Calculated properties

compound, symmetry, system, method, remark, ²⁷Al Fermi contact coupling A_iso [MHz], ²⁷Al dipolar hyperfine coupling b (A∥ = a_iso + 2b) [MHz]
wurtzite aluminum nitride, P6_3mc, "Mg_{Al}-Si_{Al} pair, charge +1, spin 1/2, about C1 symmetry, nucleus: Al with 4 N at 1.87 to 1.91 Å, 1.91 Å from the atom with the most spin", PBEsol on HSE06 geometries, the isotropic part lacks core polarization, -15.1, 0.45
theta-alumina, -, "N_{O}-V_{Al} pair, charge -3, spin 1/2, on the Al site with 4 O at a mean 1.77 Å and the O site with 3 Al at a mean 1.83 Å, about Cs symmetry, nucleus: Al with 6 O at 1.80 to 2.08 Å, part of the defect, 6.52 Å from the atom with the most spin", r²SCAN on HSE06 geometries, the isotropic part lacks core polarization, 0.00, 0.07